Simulation summary

With r2SCAN+rVV10, we obtain for a free-standing (100) slab of tetragonal (P42/nmc) Hf0.5Zr0.5O2 with 8 cation layers (3.6 x 3.6 x 5.2 Å reference cell for hkl, interleaved Hf and Zr planes, top and bottom surfaces each with 4 H2O adsorbed per 37 Å² cell) (remark: this method missed its lab check; rough, as the bare film leaves this phase) a ΔE per adsorbed H2O with respect to the clean film (negative when adsorption is favored) of -1.222 eV.
Calculations on a slab model of the orthorhombic Pca21 ZrO2 (001) surface (free-standing, 6 cation layers) (polar axis c, each side gains 2 HCl for every 27 Å² cell, face names follow the film's polarization when cut) with r2SCAN on r2SCAN+rVV10 geometries (remark: not checked against measurements; the film left that phase as it relaxed, and what it became depends on the search; rough, as the bare film leaves this phase) yield a ΔE per adsorbed HCl with respect to the clean film (negative when adsorption is favored) of -1.488 eV.
With HSE06 on r2SCAN+rVV10 geometries, we obtain for an isolated HfO2(101) slab of 6 cation layers cleaved from the bulk polar orthorhombic Pmn21 phase (indexed on a 3.4 × 5.1 × 3.8 Å cell, 1×2 cell, with 1 × (O²⁻ added on the positive face and O²⁻ taken off on the negative face) per 52 Å² cell) (remark: not checked against measurements; includes the effect of the field from its faces' net charge; it may have no barrier to the lower form; rough, as the bare film leaves this phase; only metastable) a ΔE per added surface charge pair vs. the bare slab (ΔE < 0 is favorable) of 4.151 eV.